Computed values

According to PBEsol on HSE06 geometries, a pair made of an interstitial Be atom and a Fe substitutional on Ga (Be<sub>i</sub>–Fe<sub>Ga</sub>) in alpha-GaN (charge +1, spin 2, about Cs symmetry, nucleus: Ga with 4 N at 1.92 to 1.96 Å, 3.15 Å from the atom with the most spin, mean of 2 alike) (remark: the isotropic part lacks core polarization) has an isotropic hyperfine parameter a(⁶⁹Ga) of 14.6 MHz and a dipolar hyperfine coupling T(⁶⁹Ga) (A∥ = A<sub>iso</sub> + 2T) of 1.52 MHz.

According to r2SCAN+rVV10//rev-vdW-DF2, the reaction Ru(C2H5)Cp(CO)2* → Ru(C2H5)(CO)2* + (Cp)* on Ru(0001) precovered with 5.0 C2H5 per nm² (1.59 nm² cell) (remark: the same calculation in rev-vdW-DF2 missed its lab check on clean surfaces' barriers; the layer rearranges into a higher form than its reference, and a lower one may exist; the search may have missed a lower arrangement of the layer; only an estimate, as no saddle converged) has an activation energy (E<sub>a</sub>) relative to the adsorbed reactant state of 2.15 eV and an apparent activation barrier, referenced to the gas-phase reactant of 0.54 eV.

According to r2SCAN+rVV10, La–Sc co-doped polar o-phase ZrO<sub>2</sub> (Pca2_1) with La on 3.12% and Sc on 3.12% of cation sites, compensated by vacancies on 1.56% of O sites (stress-free, one quasi-random Zr30LaScO63 cell, lowest unconstrained path found for polarization reversal in 32 formula units) (remark: not checked against measurements) has a barrier height for polarization switching of 30.9 meV per formula unit.

At the r2SCAN with half a core hole level, an O atom (neighbours In at 2.01 Å (which has 4 O), In at 2.07 Å (6 O), In at 2.10 Å (6 O)) in amorphous In-Zn oxide (In:Zn = 1:1) (defect-free, quenched sample 7, 1 eV broadening, energy scale calibrated to ZnO's measured peak) (remark: such values missed their lab check; a learned potential made the glass) shows an O K-edge onset energy (σ = 0.25 Mb) of 531.27 eV, an absorption-weighted mean photon energy ⟨E⟩ at the O K edge from 528 to 548 eV of 538.42 eV, a position of the 1st of 4 absorption peaks at the O K edge of 534.7 eV, an O K-edge photoabsorption peak location (no. 2 of 4) of 536.7 eV, an oxygen K-edge NEXAFS peak position (3rd peak out of 4) of 538.7 eV and an E<sub>peak</sub> (O K-edge XAS, peak 4 of 4) of 543.9 eV.

According to r²SCAN, an O atom (bonded to 2 In and 1 Zn; 3.30 Å from the defect) at interstitial H (charge -1; as H on metal; nearest metals In at 1.9 Å, In at 2.0 Å, In at 2.8 Å, Zn at 3.0 Å and In at 3.2 Å) in a-InZnO (In:Zn = 5:1) (remark: not checked against measurements; a learned potential made the glass; usually not the lowest form at this charge; includes a lasting rearrangement of the glass; without the cell's charged background, about 0.2 eV higher per unit of positive charge; with the core hole its sign may differ) has an O 1s BE shift (initial state only) vs. mean O BE of the defect-free film of -0.04 eV and an initial-state O 1s core-level shift (CLS) from the same atom's binding energy in the pristine structure of 0.05 eV.

At the r2SCAN on HSE06 geometries level, a pair made of a Ta substitutional on Hf and a C substitutional on O (Ta<sub>Hf</sub>–C<sub>O</sub>) in polar orthorhombic HfO<sub>2</sub> [Pca2<sub>1</sub>, #29] (charge 0, spin 1/2, on the O site with 3 Hf at a mean 2.10 Å, about C1 symmetry, nucleus: Ta with 1 C at 1.96 Å and 6 O at 2.04 to 2.25 Å, part of the defect, 1.96 Å from the atom with the most spin) (remark: transition-metal guests' couplings missed their lab check; this charge is never the stable one; the electron may be partly the host's own; the orbital term is left out, and may be large; the isotropic part lacks core polarization; in a test radical the isotropic part was over 25% off the all-electron value) shows a ¹⁸¹Ta anisotropic hyperfine parameter b (A∥ = a + 2b) of -10.6 MHz.

At the rev-vdW-DF2 level, the band of the bend of OH bonded to Si (mixed with the symmetric N-C stretch of CH3 bonded to N; the 3rd highest in wavenumber of 4 such; one mode per cell) at the reacting site after the step O-H* + Hf(NMe2)4 → O-Hf(NMe2)3* + HNMe2 on 4H-SiC(0001), with one OH on each top Si atom (1.0 nm² cell) (remark: an idealized termination; the product may have lower forms) shows a ν̃_harm of 942 cm-1.

According to r2SCAN+rVV10, an orthorhombic (Pca2_1) HfO<sub>2</sub>(111) ferroelectric capacitor with Ru(0001) electrodes at zero bias (6 cation planes thick, hcp Ru strained to fit the film, abrupt single-domain model, polarization counted from cubic fluorite, with 1/2 O added and 1/2 H added for each outermost cation at its top interface, at the top electrode) (remark: this method missed its lab check; includes any change in the interface's bonding) has a change in the interfacial barrier E<sub>C</sub> − E<sub>F</sub> on ferroelectric switching (P away from minus toward the electrode) of 0.17 eV and a λ<sub>eff</sub> of 0.023 Å.

According to rev-vdW-DF2//r2SCAN+rVV10, the reaction N-H* + InCl3 → N-InCl2* + HCl (first ligand exchange) on β-Si<sub>3</sub>N<sub>4</sub>(0001) terminated with 6.0 NH<sub>2</sub> and 6.0 NH groups per nm² (1.50 nm² cell) (remark: r2SCAN+rVV10 missed its lab check on barriers) has an E(TS) − E(adsorbed reactants) of 0.81 eV, a transition-state energy relative to the separated reactants of -1.02 eV, a reverse activation energy from an intermediate of 0.31 eV and an overall barrier for reaction and desorption, taken as the largest uphill energy difference from any earlier to any later state of 1.79 eV.

At the r²SCAN level, dissolved Zn in Nb4N3 [I4/mmm] (rich limits set by the pure elements or spontaneous vacancies, ignoring other compounds) (remark: this method missed its lab check) shows a Nb-rich equilibrium activation enthalpy of diffusion via V_Nb, with its most stable site as the zero of energy of 5.04 eV and a N-rich equilibrium activation enthalpy of diffusion via V_Nb, with its most stable site as the zero of energy of 3.41 eV.

At the LAK on r2SCAN geometries level, an O atom (bonded to 4 In; 3.69 Å from the defect) at an O vacancy (charge +2; the missing O was bonded to 4 In; nearest metals In at 2.1 Å, In at 2.2 Å, In at 2.5 Å, In at 2.6 Å and Zn at 3.4 Å) in a-In–Ga–Zn–O with cation ratio In:Ga:Zn = 10:1:1 (remark: such values missed their lab check; a learned potential made the glass) shows a ¹⁷O quadrupolar coupling constant C_Q of 1.90 MHz.

At the rev-vdW-DF2 level, the band of the Ga-O stretch of OH bonded to Ga (one mode per cell) at the reacting site before the step O-H* + Si2Cl6 → O-Si(SiCl3)Cl2* + HCl (SiCl3 = trichlorosilyl) on a-InGaZnO<sub>4</sub> with 6.9 surface OH sites per nm² (1.2 nm² cell) (remark: such values missed their lab check in r2SCAN+rVV10; one small patch, and a learned potential made the glass) shows a ν̃_harm of 641 cm-1.